Calculated properties

Calculations on monoclinic CoTe2 [C2/m] with MS-PBEl yield a mean density of states in a window of roughly ±0.2 eV centred on E_F of 0.383 states/eV per atom.
With r2SCAN meta-GGA, we obtain for tetragonal CoCu3Al5 [I-4m2] (remark: doubtful; without LO-TO splitting) a highest-frequency Γ mode without LO–TO splitting of 349 cm-1.
Calculations on trigonal RbLiSnCl6(11-20) surface [P312] (13.0 Å thick film) with HSE06 hybrid DFT yield a mean nearest-neighbour distance of 2.474 Å, a vertical distance between the film's topmost and bottommost nuclei of 12.93 Å and a shortest interatomic contact of 2.165 Å.
With DFT-LDA, we obtain for tetragonal NiCu4Al5(101) surface [P4/mmm] (8.7 Å thick film) a work function Φ of 4.59 eV.
Calculations on a Cu substitutional on Hg (Cu_Hg) (site 3 of 3) in monoclinic Hg3Zn3SeTe5 [Pm] (1 out of 6) with HSE06 hybrid DFT (remark: doubtful: it includes the strain energy of another functional's geometry) yield a substitution energy E_sub of 0.61 eV.
Calculations on tetragonal Y5Te(110) surface [P4/mmm] (5.4 Å thick film) with DFT-LDA (remark: doubtful: it includes the strain energy of another functional's geometry) yield a surface energy σ of 1.02 J/m².
Calculations on a sheet of HfMoSn2Se8 [C2/m] (1 layer) with r2SCAN meta-GGA (remark: not the ground state) yield a work function Φ of 6.01 eV.
With GGA-PBEsol, we obtain for orthorhombic Ca2MgWN4(110) surface [Pmn21] (9.5 Å thick film) a surface energy σ of 0.82 J/m².
With GGA-PBEsol, we obtain for neutral H at an interstitial site (H_i) in hexagonal Mg2FeGa3 [P63/mmc] (36 atoms per supercell) a mean density of states in a window of roughly ±0.4 eV centred on E_F of 0.523 states/eV per atom, a spin polarisation in the vicinity of the Fermi level of -17.57 %, a total spin moment m_s of the cell of 5.721 μB and a maximum local spin moment of 1.242 μB.
With HSE06 hybrid DFT, we obtain for a (100) surface slab of Mg2TaN3 (thickness ≈ 10 Å, indexed as {11-20} in the underlying hexagonal cell, Ca substituted for the outermost Mg) a calculated E_g^dir of 2.662 eV.
Calculations on orthorhombic YTaN2O(100) surface [Pnma] (5.7 Å thick film) with GGA-PBEsol yield an IP of 4.81 eV.
With r2SCAN meta-GGA, we obtain for Li substituting for Ta in M-type GdTaO4 [C2/c] (1 in 4) a substitution energy E_sub of 12.47 eV.
With r2SCAN-L, we obtain for tetragonal Nb2MoSi2 [P4/mbm] (remark: doubtful: it includes the strain energy of another functional's geometry) a formation energy of -0.52 eV per atom.
With DFT-LDA, we obtain for orthorhombic SnGeTe3(010) surface [Ima2] (6.3 Å thick film) a surface energy σ of 0.19 J/m².
With r2SCAN meta-GGA, we obtain for a Hg substitutional on Zn (Hg_Zn) in chalcopyrite ZnSiAs2 (1 out of 16) a substitution energy E_sub of 1.06 eV.
With r2SCAN meta-GGA, we obtain for rhombohedral TiV2C2 [R-3m] a calculated E_g of 0.00 eV.